Task: estimate the PBE result for a neutral Ag interstitial in Li3Ag3Cl5Br (P3m1) (36-atom cell, from the pure elements) (remark: doubtful: it includes the strain energy of another functional's geometry).
Answer: defect formation enthalpy ΔHf 2.29 eV

Q: What does PBE give for a WC-type MoP(11-20) slab (film thickness 8.0 Å) (remark: doubtful: it includes the strain energy of another functional's geometry)?
A: The specific surface energy is 2.50 J/m2.

Q: What does PET-OMat-S (machine-learned potential) give for neutral S_Se in a sheet of ZrSnS2Se2 (relative to the pure elements, supercell of 36 atoms)?
A: The defect formation enthalpy ΔHf is -0.14 eV.

Task: estimate the r2SCAN result for vanadium substituting for Ti in TiGeO4 (C2/c) (substituted fraction x = 1/4).
Answer: length of lattice vector a 6.639 Å, cell parameter along the b axis 10.15 Å, lattice parameter c 4.705 Å, ⟨d⟩ from the doped site to its 8 NNs 2.081 Å and volume change per atom -1.221 %

Task: estimate the r2SCAN result for a ZrTaIr2Si2(1 0 0) slab (Pmn2_1) (film thickness 3.9 Å).
Answer: DOS near EF (about ±0.2 eV) 0.598 states/eV per atom

Task: estimate the r²SCAN+rVV10 result for Pb substituting for Sc (site 1 of 2) in GaSc3O6 (R-3) (1 in 12).
Answer: net magnetic moment of the simulation cell (spin only) 1 μB and largest on-site spin moment 0.169 μB

Task: estimate the PET-OMAD-S (machine-learned potential) result for the (100) surface of Mg2SnSiN4 (I-4) (11.8 Å film).
Answer: specific surface energy 2.90 J/m2

Q: What does PBE give for a fluorite-type PtSn2(1 1 1) slab (film thickness 7.4 Å) (remark: doubtful: it includes the strain energy of another functional's geometry)?
A: The specific surface energy is 0.44 J/m2.

Q: What does PBE give for P substituting for B (site 1 of 2) in ScTaB4 (Pmmm) (25% P)?
A: The DOS near EF (about ±0.4 eV) is 0.388 states/eV per atom.

Task: estimate the PBE result for CaMgTe4 (P21/c) (remark: doubtful).
Answer: me* 0.76 m₀

Q: What does r2SCAN give for a pyrite-type PtSb2(0 0 1) slab (film thickness 6.5 Å)?
A: The ionization potential is 4.79 eV.

Task: estimate the PBEsol result for Pb2TeS (P4/mmm).
Answer: incompressibility 49 GPa

Task: estimate the HSE06 result for the (111) surface of L12 Pd3Sn (Pm-3m) (9.3 Å film).
Answer: calculated energy gap 0.00 eV

Task: estimate the HSE06@PBE result for a zinc-blende CdTe(1 1 0) slab (F-43m) (film thickness 4.7 Å).
Answer: E_vac − E_CBM 3.21 eV
In experiments on CdTe (cubic, F-43m), the electron affinity is 4.28 eV.

Task: estimate the EAM (force field) result for MoW2Al (Imm2).
Answer: S-wave velocity of the polycrystalline material 2.710 km s⁻¹ and Debye temperature from elastic constants 356.5 K

Q: What does PBE give for a GaAlSb2(0 1 0) slab (Cm) (film thickness 5.5 Å)?
A: The DOS near EF (about ±0.2 eV) is 0.262 states/eV per atom.